Computed values

With PBEsol, we obtain for monoclinic Ag$_2$SiS$_3$ (Cc) (remark: without LO-TO splitting) a highest Γ-point phonon frequency of 561 1/cm. With vdW-DF3-opt1, we obtain for Ti2Si (I4/mcm) a cell volume per atom of 15.2 Å3/atom. With r2SCAN, we obtain for Ba2LaZrO6 (C2/m) (at 4 GPa) a lattice parameter a of 10.55 angstrom, a b-axis lattice constant of 6.083 angstrom, a cell parameter along the c axis of 6.195 angstrom, a crystallographic density D$_x$ of 6.132 g/cm3, an avg. NN distance r$_{NN}$ of 2.221 angstrom and a shortest Zr–neighbor distance in the first coordination shell of 2.084 angstrom. With HSE06, we obtain for tetragonal HfZrSi (P4/nmm) (fixed HfTiSi cell) a lowest q = 0 optical phonon frequency ν$_{opt}$ (minus sign if imaginary) of 110.4 1/cm.